First-principles data

Formula  Space group  Case  Method  Remark  Result
ZnIr2Ge  Fm-3m  -  rSCAN  -  near-Fermi-level density of states (DOS, window half-width ≈ 0.2 eV) 0.387 states/eV per atom; avg. Fermi velocity vF 3.611 10⁵ m/s
RhCo₃P  Pm-3m, No. 221  -  RPA@PBEsol  doubtful: it includes the strain energy of another functional's geometry  E_form 0.51 eV atom⁻¹
C48H20Cl4  P-1  at 4 GPa  r²SCAN+D3(BJ)  -  volume change -16.25 %
vacancy-ordered double perovskite Rb₂SeBr₆  -  -  TASK  -  conduction-band effective mass 0.58 mₑ
Cs₂ZnSi  Cmcm, No. 63  -  LDA  -  conduction-band effective mass 0.30 mₑ
GdCr₂Ge₂  I4/mmm, No. 139  -  PBEsol+U  -  cell volume per atom 17.1 Å³/atom
C₆F₈O₄  P-1, No. 2  [100] axis strained uniaxially by +3%  PBEsol+D3(BJ)  doubtful  conduction-band effective mass 6.51 mₑ
Ta5Pd2  I4/mmm  -  PBEsol  -  incompressibility 216 GPa
Ca₂MgHgSb₄  I-4m2, No. 119  -  HSE06  doubtful: it includes the strain energy of another functional's geometry  E_form -0.62 eV atom⁻¹
Y₂MnCuSi₄  Amm2, No. 38  -  LDA  -  near-Fermi-level density of states (DOS, window half-width ≈ 0.2 eV) 0.700 states/eV per atom; spin polarization near the Fermi level -24.36 %; max. atomic spin moment ms 0.831 μB
Pb₂MnZnO₂SeS  P3m1, No. 156  -  SOGGA  -  computed bandgap energy 0.23 eV
TaNbW2Co8  P3m1  -1.5% uniaxial strain along [1-100]  HSE06  -  near-Fermi-level density of states (DOS, window half-width ≈ 0.4 eV) 0.691 states/eV per atom; strain-induced change in total energy 3.662 meV/atom; σ (uniaxial, tension positive) -6.370 GPa
C₁₄H₁₂N₂Se₄  P-1, No. 2  P = 2 GPa  evGW0@r²SCAN  -  computed bandgap energy 1.73 eV
Sn₃SeTe₂  I4/mmm, No. 139  -  PBEsol  -  cell volume per atom 29.5 Å³/atom
BiGaAs₂  R3m, No. 160  -  HSE06  doubtful: it includes the strain energy of another functional's geometry  E_form 0.02 eV atom⁻¹
CSe₂ (carbon diselenide)  P4₂/mnm, No. 136  -  r²SCAN+rVV10  -  cell volume per atom 29.9 Å³/atom
Lu₆TeO₁₂  R-3, No. 148  lattice fixed to that of Bi₆TeO₁₂  HSE06  -  computed bandgap energy 3.80 eV
Mg5S2SeTe2  Cm  -  r2SCAN  -  E_form -1.35 eV atom⁻¹
SrSnZr₂O₆  R3, No. 146  -  LDA+U  -  orientationally averaged effective hole mass (harmonic average) 1.303 mₑ
NbVF₆  Fm-3m, No. 225  -  LDA+U  not the ground state  cell volume per atom 15.7 Å³/atom
Hg6ZnCd5Se4Te8  Fmm2  +3.6% shear strain between [100] and [010]  HSE06  -  computed direct band gap 0.468 eV
Fe₃Ni  Immm, No. 71  -  PBEsol  -  near-Fermi-level density of states (DOS, window half-width ≈ 0.2 eV) 1.081 states/eV per atom; avg. Fermi velocity vF 2.555 10⁵ m/s; spin polarization near the Fermi level -47.47 %; max. atomic spin moment ms 2.549 μB; MCA energy (positive for easy-axis anisotropy) -0.003 meV/atom; magnetocrystalline anisotropy constant K (K > 0 for an easy axis) -0.050 MJ/m³
ScCoC2  P4/nmm  -  PBEsol  -  optical reflectivity at a wavelength of 589 nm 52.25 %; index of refraction at 589 nm 2.819; index of refraction at 193 nm 1.578
ZrSn₃S₇Se  R3m, No. 160  -  r2SCAN  -  computed bandgap energy 0.89 eV
W₂VSe₄Te₂  P3m1, No. 156  biaxially strained by -1% in the (0001) plane  PBEsol+DMFT  -  largest lasting magnetic moment of any d shell in the paramagnetic regime 0.918 μB; highest instantaneous on-site magnetic moment of the d electrons 2.087 μB; quasiparticle mass enhancement 1.651
orthorhombic germanium monotelluride  -  -  mBEEF  -  50th-percentile optical transition energy 1.448 eV
Cd₃BeS₂Te₂  Pm, No. 6  biaxially strained by +0.75% in the (001) plane  LC-ωPBE  -  computed bandgap energy 6.11 eV
RuN₃O₃Br  P6₃mc, No. 186  lattice fixed to that of FeN₃O₃Br  PBEsol  doubtful  orientationally averaged effective hole mass (harmonic average) 2.421 mₑ
NaPb₂GaO₄  I-42m, No. 121  lattice fixed to that of NaCd₂GaO₄  HSE06  -  computed bandgap energy 1.57 eV
V2NbB4  Immm  -  rev-vdW-DF2  -  near-Fermi-level density of states (DOS, window half-width ≈ 0.2 eV) 0.400 states/eV per atom
NbMnFeGa  P-43m  -  r2SCAN  -  cell volume per atom 14.4 Å³/atom
Cs₂CdPb  Cmcm, No. 63  -  r2SCAN  -  G_Hill 4.55 GPa; Hill-averaged Young's modulus 12.00 GPa; Poisson's ratio (Voigt–Reuss–Hill average) 0.319; polycrystalline longitudinal sound velocity 1.839 km s⁻¹; S-wave velocity of the polycrystalline material 0.947 km s⁻¹